Computed values

| Compound | Symmetry | Case | Method | Remark | Result |
|---|---|---|---|---|---|
| electron-attachment-induced cleavage of vapor-phase MoI₂ into neutral MoI and the atomic iodine anion | - | - | ωB97M-V//ωB97X-D3(BJ) | not checked against measurements | thermochemical threshold energy at 0 K -0.47 eV |
| nitrogen vacancy in an O-excess (4.0 nm⁻²) stack of amorphous SiO₂ between TaN(001) electrodes | - | outermost electrode layer at interface 1, site coordinated by 5 Ta, 8.0×10¹³ cm⁻² | r2SCAN | one site in one model | shortest distance across the vacancy, Ta-Ta 2.87 Å |
| bixbyite indium oxide | - | defect pair of a hydrogen interstitial and carbon replacing oxygen, charge +1, C1 symmetry, local vibrational mode: the 6th highest of 6, in a phonon gap | r2SCAN | may lie within the host's longitudinal optical band | share of the mode's kinetic energy (on the defect's C) 0.13; share of the mode's kinetic energy (on an O 1.49 Å from the defect's C) 0.11; share of the mode's kinetic energy (on a nearby O, the highest in share of 3 such) 0.09; share of the mode's kinetic energy (on an In 2.31 Å from the defect's C) 0.06; share of the mode's kinetic energy (on a nearby O, the 2nd highest in share of 3 such) 0.06; share of the mode's kinetic energy (on a nearby O, the 3rd highest in share of 3 such) 0.06 |
| α-cristobalite SiO2(101) with 4.9 single silanols per nm² | - | etch step (*O)2ZrF2 + HF(g) → (*O)ZrF3···*OH (HF adding across the Zr-O back bond; once the site has reacted with 1 HF; Zr in place of the reacting Si atom; the site also has a dative bond to *OH), 1.63 nm² cell | r2SCAN+rVV10 | - | length of the new Zr-F bond in the product 1.98 Å; length of the new O-H bond in the product 0.98 Å |
| low-density a-InGaZnO₄ model with ρ = 5.53 g·cm⁻³ | - | Ga atom (bonded to 4 O; 3.71 Å from the defect) at interstitial H (charge +1; as a hydroxyl; nearest metals Zn at 2.3 Å, Zn at 2.4 Å, In at 2.5 Å, Ga at 2.7 Å and Ga at 3.4 Å) | r2SCAN | not checked against measurements; a learned potential made the glass; without the cell's charged background, about 0.2 eV higher per unit of positive charge; with the core hole its sign may differ | initial-state Ga 1s binding-energy shift (relative to its element's mean in the defect-free film) -0.49 eV; initial-state Ga 1s binding-energy shift (relative to the same atom without the defect) 0.02 eV |
| CH2CH2CHC adsorbed on Rh(211) | - | - | rev-vdW-DF2 | - | shortest bond from adsorbate C to surface Rh 2.01 Å; longest C-C bond length within the adsorbate 1.52 Å; longest C-H bond length within the adsorbate 1.11 Å |
| O solute at an asymmetric (8 9̄ 1 5)/(4 3̄ 1̄ 1̄5) boundary (θ = 86°) in HCP Ru | - | lowest configuration found in the search, areal density 1.93 solute atoms/nm² | RPBE | not checked against measurements; the solute changed the boundary's structure | segregation energy from its most stable site in bulk Ru (negative if bound) (mean per solute atom) -2.60 eV |
| isolated Tc⁰–Rh⁰ atom pair | - | lowest-energy electronic solution found | scalar-relativistic r2SCAN | - | energy of the next electron configuration found above the lowest (1.5 Å apart) 0.19 eV; energy of the next electron configuration found above the lowest (1.6 Å apart) 0.21 eV; energy of the next electron configuration found above the lowest (1.8 Å apart) 0.12 eV; energy of the next electron configuration found above the lowest (2 Å apart) 0.40 eV |
| an isolated pair of neutral Si and Lu atoms | - | lowest electronic state found, relative to the separate atoms | scalar-relativistic PBE0 | not checked against measurements | interaction energy (0.6 Å apart) 771.6 eV; interaction energy (0.7 Å apart) 451.4 eV; interaction energy (0.8 Å apart) 281.6 eV; interaction energy (0.9 Å apart) 181.5 eV; interaction energy (1 Å apart) 117.1 eV; interaction energy (1.1 Å apart) 75.24 eV |
| Ir(111) slab with a p(2×2) array of O adatoms in threefold fcc positions (¼ monolayer) | - | C atom (in C2H3O; bonded to O and C, and to O of the surface) of reacted acetic acid (split into C2H3O (on Ir and O) and OH (on Ir)), adsorption density 0.98 nm⁻² | RPBE ΔSCF on r2SCAN+rVV10 geometries | other products may be lower | core-level C 1s binding energy (from the Fermi level, calibrated to one measured line) 286.88 eV |
| CuAl2 | I4/mcm | Pt on Al's site, rich limits set by the pure elements or spontaneous vacancies, ignoring other compounds | RPBE on r2SCAN geometries | not checked against measurements | solution energy (Cu-rich, Pt from bulk Pt) -0.96 eV; solution energy (Al-rich, Pt from bulk Pt) -0.73 eV |
| PtSi (platinum silicide) | Pnma | freestanding 0.54 nm thick membrane with (010) surface orientation, made, 3 ML thick | r2SCAN | this method missed its lab check on elements' work functions | work function 4.91 eV |
| layered hexagonal AlN alloyed with Mg and Ta (8.33% and 4.17% of the cation sublattice, respectively), flat layers imposed | - | 0 GPa, Al₄₂Mg₄Ta₂N₄₈ quasirandom supercell, single configuration | LDA | not checked against measurements | energy relative to the wurtzite phase 127.6 meV per formula unit |
| tetragonal (P42/nmc) Hf0.5Zr0.5O2 with N on 1.56% of the anion sites and F on 1.56% of the anion sites | - | 0 GPa, Hf₁₆Zr₁₆O₆₂NF quasirandom supercell, single configuration | r2SCAN+rVV10 | - | effective coordination number of Hf 6.6; mean bond length of Hf 2.136 Å; effective coordination number of Zr 6.6; mean bond length of Zr 2.153 Å; effective coordination number of O 3.3; mean bond length of O 2.144 Å |
| gaseous PH2(SiH3) | - | name: (silyl)phosphine | ωB97M-V//ωB97X-D3(BJ) | the ion is at best metastable | Si 3p share of the extra electron's orbital in the relaxed anion 38 %; P 3p share of the extra electron's orbital in the relaxed anion 32 %; Si 3s share of the extra electron's orbital in the relaxed anion 13 %; H 1s share of the extra electron's orbital in the relaxed anion 9 %; share of the extra electron's orbital in the relaxed anion that lies outside the free atoms' occupied shells 6 %; root-mean-square radius of the extra electron's orbital in the relaxed anion 2.6 Å |
| the gas-phase ion-pair formation e⁻ + SbMe3 → SbMe2⁺ + CH3⁻ + e⁻ | - | - | ωB97M-V//ωB97X-D3(BJ) | not checked against measurements | thermochemical threshold energy at 0 K 9.93 eV |